Computed values

According to rev-vdW-DF2//r²SCAN+rVV10, MoCl5 adsorbed on a full inhibitor layer of 3-hexyne (bound by hexyne → C6H9* + ½ H2; 3.4 per nm²) on bare (0001) face of cobalt (1.47 nm² cell) (remark: not checked against measurements; the adsorbed precursor is ionized, so this holds only at about one per cell) has an adsorption energy of the intact molecule, negative when bound of -1.36 eV. According to rev-vdW-DF2//r²SCAN+rVV10, tetrakis(dimethylamido)hafnium adsorbed on a full inhibitor layer of butanethiol (bound by BuSH → C4H9S* + ½ H2; 5.6 per nm²), less one molecule per cell, on bare (100) face of TiN (1.78 nm² cell) (remark: not checked against measurements; its electronic state is in doubt; the reference layer relaxed to a lower form) has an adsorption energy of the intact molecule, negative when bound of -0.54 eV. At the r²SCAN+rVV10 level, MoO2Cl2 adsorbed on a full inhibitor layer of acetylacetone (enol) (bound by Hacac + NH2* → C5H7O2* + NH3; 3.4 per nm²) on amorphous Si3N4 with 4.3 NH2 and 4.3 NH per nm² (1.16 nm² cell) (remark: not checked against measurements; one patch of a glass that a learned potential made; the slab has a lower form) shows an adsorption energy of the intact molecule, negative when bound of -1.01 eV. According to HSE06-D3(BJ)//r²SCAN+rVV10, (cyclopentadienyl)trimethoxohafnium adsorbed on a-MoO3 surface (4.1 OH nm⁻²) representing the native oxide of molybdenum (1.46 nm² cell) (remark: not checked against measurements; includes a rearrangement of the surface; one patch of a glass that a learned potential made) has an adsorption energy of the intact molecule, negative when bound of -1.59 eV. At the r²SCAN+rVV10 level, tetrakis(ethylmethylamido)hafnium adsorbed on a full inhibitor layer of 3-hexyne (bound by hexyne → C6H9* + ½ H2; 2.7 per nm²), less one molecule per cell, on bare (111) face of copper (1.48 nm² cell) (remark: not checked against measurements) shows an adsorption energy of the intact molecule, negative when bound of -1.08 eV. According to optB88-vdW//r²SCAN+rVV10, WCl5 adsorbed on a full inhibitor layer of acetic acid (bound by AcOH → C2H3O2* + ½ H2; 7.4 per nm²), less one molecule per cell, on bare (110) face of tungsten (1.48 nm² cell) (remark: not checked against measurements; the adsorbed precursor is ionized, so this holds only at about one per cell) has an adsorption energy of the intact molecule, negative when bound of -1.44 eV. According to rev-vdW-DF2//r²SCAN+rVV10, WF6 adsorbed on a full inhibitor layer of acetic acid (bound by AcOH + OH* → C2H3O2* + H2O; 3.4 per nm²), less one molecule per cell, on a-SiO2 with a surface OH coverage of 4.1 per nm² (1.45 nm² cell) (remark: not checked against measurements; one patch of a glass that a learned potential made; the slab has a lower form) has an adsorption energy of the intact molecule, negative when bound of -0.25 eV. At the HSE06-D3(BJ)//r²SCAN+rVV10 level, bis(ethylcyclopentadienyl)ruthenium adsorbed on a full inhibitor layer of acetic acid (bound by AcOH + OH* → C2H3O2* + H2O; 6.7 per nm²) on amorphous HfO2 with 6.7 OH per nm² (1.19 nm² cell) (remark: not checked against measurements; one patch of a glass that a learned potential made) shows an adsorption energy of the intact molecule, negative when bound of -0.77 eV. According to r²SCAN+rVV10, MoO2Cl2 adsorbed on a full inhibitor layer of hexafluoroacetylacetone (enol) (bound by Hhfac → C5HO2F6* + ½ H2; 2.6 per nm²) on bare (110) face of molybdenum (1.54 nm² cell) (remark: not checked against measurements; it binds more strongly between the inhibitors) has an adsorption energy of the intact molecule, negative when bound of -0.43 eV. At the optB88-vdW//r²SCAN+rVV10 level, tricarbonyl(trimethylenemethane)ruthenium adsorbed on a full inhibitor layer of bis(dimethylamino)dimethylsilane (bound by SiMe2(NMe2)2 + H* → SiC4H12N* + C2H7N; 2.3 per nm²), less one molecule per cell, on hydroxylated monoclinic ZrO2 (-111) surface with a bridging OH density of 4.5 nm⁻² (1.33 nm² cell) (remark: not checked against measurements) shows an adsorption energy of the intact molecule, negative when bound of -1.12 eV. At the rev-vdW-DF2//r²SCAN+rVV10 level, MoO2Cl2 adsorbed on a full inhibitor layer of ethanethiol (bound by EtSH + OH* → C2H5S* + H2O; 4.5 per nm²) on amorphous Al2O3 with 7.2 OH per nm² (1.11 nm² cell) (remark: not checked against measurements; one patch of a glass that a learned potential made; the slab has a lower form) shows an adsorption energy of the intact molecule, negative when bound of -0.83 eV. At the optB88-vdW//r²SCAN+rVV10 level, tricarbonyl(trimethylenemethane)ruthenium adsorbed on a full inhibitor layer of ethanethiol (bound by EtSH → C2H5S* + ½ H2; 6.3 per nm²), less one molecule per cell, on bare Ru(0001) (1.57 nm² cell) (remark: not checked against measurements) shows an adsorption energy of the intact molecule, negative when bound of -0.54 eV.